DFT results

the vapor-phase conversion of CrO<sub>2</sub>Cl<sub>2</sub> and CO to CrOCl<sub>2</sub> and CO<sub>2</sub> via oxygen transfer was studied in PW6B95-D3(BJ)//ωB97X-D3(BJ) (remark: the same calculation in ωB97M-V missed its lab check on activation energies; spin-contaminated), where its activation enthalpy at 298 K (from separated reactants, singlet path) equals 71.3 kJ/mol. Within B2GP-PLYP-D3(BJ)//ωB97X-D3(BJ), the gas-phase dissociation P(SiH3) → P + SiH3 (remark: not checked against measurements) is found to have a bond dissociation energy at 0 K of 2.59 eV. The reaction Ru(C5H5)* + H2 → RuH(C5H5)* + H* (with that H on an atom that held the fragment) on amorphous Si3N4 with 4.3 NH2 and 4.3 NH per nm², carrying the product of N-H* + RuCp2 → N-Ru(C5H5)* + CpH (A = 1.16 nm² per cell) was studied in r²SCAN+rVV10 (remark: its edge-sharing tetrahedra may be unusually reactive; one patch of a glass that a learned potential made; the slab has a lower form), where its length of the new H-N bond in the product equals 1.01 Å and its length of the new Ru-H bond in the product equals 1.65 Å. the gas-phase dissociative electron attachment e⁻ + CH2FCH=CH2 → C2H3 + CH2F⁻ (parent molecule: 3-fluoropropene) was studied in B2GP-PLYP-D3(BJ)//ωB97X-D3(BJ) (remark: not checked against measurements), where its thermochemical threshold energy at 0 K equals 4.17 eV. Within ωB97M-V/SMD//B3LYP-D4, the aqueous Si-Si bond oxidation reaction SiH(SiH<sub>3</sub>)<sub>2</sub>-SiH<sub>3</sub> + H<sub>2</sub>SO<sub>5</sub> (cluster model of silicon) (3 additional explicit water molecules, 1 M preassociated etchant, single-step oxidation) (remark: this method missed its lab check; probably too high, as this functional overestimates saddles with a long O-O bond) is found to have a Gibbs energy barrier at 25 °C (largest rise from the reactants or any minimum reached first) of 136.0 kJ/mol and a log10 of the Eyring rate per bond in s⁻¹ (25 °C, 1 mol/L of preassociated etchant) of -11.0. Within DFT-r2SCAN, Ag on Ti's site in α-Ti (space group P63/mmc) (remark: the same calculation in PBEsol missed its lab check) is found to have a lowest principal value of the elastic dipole (positive if it expands the crystal) of -1.2 eV, a middle principal value of the elastic dipole (positive if it expands the crystal) of -1.2 eV and a highest principal value of the elastic dipole (positive if it expands the crystal) of 0.6 eV. the reaction Ru(C6H6)(chd)* → Ru(cyclo[CH2CHCHCHCHCH])(C6H6)* + H* on Ru(0001) precovered with 7.5 H per nm² (1.59 nm² cell, chd: 1,3-cyclohexadiene) was studied in harmonic transition-state theory on RPBE//rev-vdW-DF2 (remark: any barrier to entering the layer is left out; may be too fast, as any rise to the separated fragments isn't counted), where its log10 of the reaction probability per collision from the gas (300 °C, if the layer doesn't block it) equals -14.9. Within r²SCAN on HSE06 geometries, an As<sub>Si</sub>-N<sub>O</sub> pair in α-quartz SiO<sub>2</sub> (charge +1, spin 1/2, about C1 symmetry, nucleus: As with 3 O at 1.68 Å and 1 N at 1.76 Å, part of the defect, 1.76 Å from the atom with the most spin) (remark: the isotropic part lacks core polarization; in a test radical the isotropic part was over 25% off the all-electron value) is found to have an isotropic ⁷⁵As hyperfine coupling a of -102 MHz and an axial ⁷⁵As hyperfine coupling b (A∥ = a + 2b) of -3.69 MHz. H2O adsorbed on a full inhibitor layer of acetylacetone (enol) (bound by Hacac + OH* → C5H7O2* + H2O; 3.1 per nm²) on amorphous Ta2O5 with 4.7 OH per nm² (1.27 nm² cell) was studied in transition-state theory on HSE06-D3(BJ)//r²SCAN+rVV10 (remark: r2SCAN+rVV10 missed its lab check on layers' densities and losses; one patch of a glass that a learned potential made; the slab has a lower form), where its Arrhenius activation energy of molecular desorption (250 °C) equals 0.40 eV, its log10 of the rate constant of molecular desorption in s⁻¹ (150 °C) equals 10.5, its log10 of the rate constant of molecular desorption in s⁻¹ (250 °C) equals 11.5, its log10 of the rate constant of molecular desorption in s⁻¹ (350 °C) equals 12.1 and its log10 of the rate constant of molecular desorption in s⁻¹ (450 °C) equals 12.5. Within r²SCAN+rVV10, the reaction O-H* + HfCl4 → O-HfCl3* + HCl (first ligand exchange) on 4H-SiC(0001), with one OH on each top Si atom (A = 0.98 nm² per surface cell) (remark: on the hexagonally stacked one of this polytype's two terraces) is found to have a H-Cl distance at the transition state (a bond that the reaction forms) of 1.67 Å, a Hf-O distance at the transition state (a bond that the reaction forms) of 2.15 Å, a O-H distance at the transition state (a bond that the reaction breaks) of 1.11 Å, a Hf-Cl distance at the transition state (a bond that the reaction breaks) of 3.18 Å and a lower bound on the transition state's imaginary frequency of 52 cm-1. Within r²SCAN ΔSCF on r²SCAN+rVV10 geometries, an F atom (bonded to Mo; F-Mo 1.82 Å; one of 2 alike) of intact adsorbed MoF6 on clean monoclinic HfO<sub>2</sub>(-111) surface (θ = 0.76 nm⁻²) (remark: not checked against measurements; at best metastable, as a reacted form is lower; less sure, as electrons probably drifted into a level that the hole pulls down) is found to have a core-level F 1s binding-energy shift (relative to F bonded to Mo in gaseous MoF6) of -2.25 eV and a final-state (screening) part of the F 1s shift (relative to F bonded to Mo in gaseous MoF6) of -1.81 eV. Within RPBE//rev-vdW-DF2, Hdmap adsorbed on Ni/Si-terminated NiSi(111) (Hdmap: 1-dimethylamino-2-propanol) (remark: the same calculation in rev-vdW-DF2 missed its lab check) is found to have an adsorption energy (negative if bound) of -0.03 eV and a formation energy (against CH4(g), H2O(g), NH3(g) and H2(g)) of 5.61 eV.